Calculated properties

When interstitial C at the asymmetric 53-degree grain boundary (12 -10 -2 3)/(-4 -6 10 13) in hcp Ru (stability rank 64 (of 123 sites, from the most stable down) by ML interatomic potential, 0.77 solute atoms per nm² of area) is calculated with GGA-PBEsol (remark: not checked against measurements), the solute energy relative to that at its most favourable site in bulk Ru (negative values indicate a segregation tendency) is -0.35 eV.